Calculated properties

oxidation of the Si-Si bond in the silicon cluster model Si(OH)3-SiH3 by H2O2 in aqueous solution, 1 further explicit water, etchant at 1 mol/L, multistep oxidation
functional: ωB97M-V/SMD//B3LYP-D4
remark: this method missed its lab check
gas-phase electronic term ΔE‡_gas of the Gibbs energy of activation at 25 °C: 46.3 kJ mol⁻¹
implicit solvation contribution to the free energy barrier at 25 °C: 1.4 kJ mol⁻¹
ΔZPVE term in ΔG‡ (25 °C): 5.7 kJ mol⁻¹
thermal enthalpy contribution to the Gibbs free energy of activation at 25 °C: -5.8 kJ mol⁻¹
−TΔS‡ at 25 °C: 60.1 kJ mol⁻¹

gas-phase electron-impact dissociative ionization HCOOH + e⁻ → O2CH⁺ (rearranged) + H + 2e⁻, parent molecule: formic acid
functional: r2SCAN-D4//ωB97X-D3(BJ)
thermodynamic energy threshold E_thr at 0 K: 12.19 eV

Ta2Si (I4/mcm), 0.2 at.% excess Si
functional: r2SCAN + transition-state theory with r2SCAN vibrations
remark: this method missed its lab check on diffusion in compounds; a lower path may exist
diffusion activation energy Q of Si in the c direction at 300 °C (net atomic transport, not tracer): 4.57 eV
log10 of the mass-transport (non-tracer) diffusion coefficient of Si along the c axis in cm²/s at 100 °C: -64.2
log10 of the mass-transport (non-tracer) diffusion coefficient of Si along the c axis in cm²/s at 300 °C: -42.7
log10 of the mass-transport (non-tracer) diffusion coefficient of Si along the c axis in cm²/s at 400 °C: -36.7
Arrhenius pre-exponential term for net Si transport diffusivity along [001], not tracer diffusivity: 0.003 cm²/s
activation volume for net-transport (non-tracer) diffusion of Si along the c axis: 0.36 atomic volumes

the aqueous cleavage of the Si-H bond of Si(OSiH3)2(SiH3)-H (a cluster model of silicon's native oxide) by water, 3 further explicit waters, in pure water, associative path
functional: B3LYP-D4/C-PCM
remark: this method missed its lab check
G(top) − G(bottom) at 25 °C for the two points that set the ωB97M-V barrier: 108.8 kJ mol⁻¹

bare Cu(111), reaction [CH3S]* + HfCl4 → Cl* + [CH3S]HfCl3 at a full inhibitor layer of methanethiol (bound by MeSH → CH3S* + ½ H2; 6.1 per nm²), less one molecule per cell,, 1.48 nm² cell
functional: rev-vdW-DF2//r2SCAN+rVV10
remark: not checked against measurements
reaction energy including product desorption, relative to the separated reactants: 0.63 eV

gas-phase reaction CH3CH(CH3)CH(CH3)CH3 → 2 CH3CHCH3
functional: a collision-limit estimate on ωB97M(2)//PBE0-D3(BJ) with Lindemann falloff
remark: not checked against measurements
log k upper limit (base 10, k in s⁻¹) at 300 °C and 100 Pa N2: -11.6

gas-phase dissociative ionization e⁻ + BCl2(NHtBu) → BCl(NHtBu) + Cl⁺ + 2 e⁻
functional: PBE0-D3(BJ)//ωB97X-D3(BJ)
remark: not checked against measurements
thermodynamic energy threshold E_thr at 0 K: 17.99 eV

zinc-blende gallium arsenide (F-43m, #216), Ti dopant on a Ga site (TiGa), net spin 1 μB at charge 0 and 2 μB at charge -1
functional: r²SCAN
remark: one charge would lose its carrier to a band; this method missed its lab check
acceptor ionization energy (0/1-): 0.99 eV
E_CBM - E(0/1-): -0.03 eV
experiment: GaAs (F-43m): defect level above the valence band 1.29 eV (for Ti, acceptor (-/0), substitutional on cation site)

2-dimethylaminoethanol adsorbed on hydroxylated α-Al2O3(0001), with 15.3 bridging OH per nm², coverage 0.73 per nm², intact
functional: r2SCAN+rVV10
sum of the net atomic Bader charges over the adsorbate: -0.01 e
shift in the local vacuum level above the surface upon adsorption: -0.07 eV

Cl-terminated Si(001)-(2×1), reaction SiH2(g) + Cl* → SiH2Cl* (insertion in a surface bond) at a surface Si atom, 2.36 nm² cell
functional: ωB97M-V//r2SCAN+rVV10 with a CCSD(T) cluster correction
remark: not checked against measurements; a structure isn't fully relaxed
overall reaction energy, from the separated reactants to the product: -2.69 eV

initially bare wurtzite ZnO(10-10), after adsorbing 17.9 H per nm², reaction 1/2 H2(g) → H(surface), 1.34 nm² cell
functional: rev-vdW-DF2//r2SCAN+rVV10
remark: not checked against measurements; a rebuilt layer, which a real surface needn't reach
cumulative average reaction energy up to this coverage, starting from zero: -0.14 eV
average reaction energy from 11.9 per nm² to this coverage: 0.08 eV

gas-phase dissociative electron attachment e⁻ + Se(NH2)(OiPr) → Se(OiPr) + NH2⁻
functional: B2GP-PLYP-D3(BJ)//ωB97X-D3(BJ)
remark: not checked against measurements
thermodynamic energy threshold E_thr at 0 K: 1.84 eV

α-cristobalite SiO2(101) with 4.9 single silanols per nm², reaction O-Mg(C5H5)* + H2O + H2O → O-Mg(OH)* + CpH + H2O (co-reactant's ligand exchange; following O-H* + MgCp2 → O-Mg(C5H5)* + CpH; the grafted Mg is bonded to one O and one OH of the surface), 1.63 nm² cell
functional: rev-vdW-DF2//r2SCAN+rVV10
remark: r2SCAN+rVV10 missed its lab check on barriers
transition-state energy relative to the adsorbed state: 1.02 eV
transition-state energy relative to the separated reactants: -0.83 eV
reverse reaction barrier relative to the adsorbed product state: 0.82 eV
energetic span δE, max(Ej − Ei) with state j after state i, desorption included: 1.65 eV

interstitial H in amorphous Ga-Zn oxide (Ga:Zn = 5:1), 174-atom sample no. 2, Fermi level at the conduction band minimum, against ½H2
functional: HSE
remark: a learned potential made the glass; the activation energy is too high, to judge by measurements
E_f + Em (lowest formation energy, long-range migration barrier), q = +1: 0.91 eV

pristine Mo(110), Cl atom (in ClMoO2; bonded to Mo) of reacted MoO2Cl2 (split into ClMo (on Mo), 2 × O (on Mo) and Cl (on Mo)), coverage 0.89 per nm²
functional: PBEsol ΔSCF on r2SCAN+rVV10 geometries
remark: not checked against measurements; other products may be lower; a charge-transfer final state, so the main line may lie higher
Cl 2p3/2 XPS chemical shift referenced to Cl bonded to Mo in the free MoO2Cl2 molecule after addition of the adsorbate-free surface's work function: -3.99 eV

gas-phase dissociative electron attachment e⁻ + B(CH2SiMe3)Cl2 → BCl2 + CH2SiMe3⁻
functional: ωB97M-V//ωB97X-D3(BJ)
remark: not checked against measurements
thermodynamic energy threshold E_thr at 0 K: 3.87 eV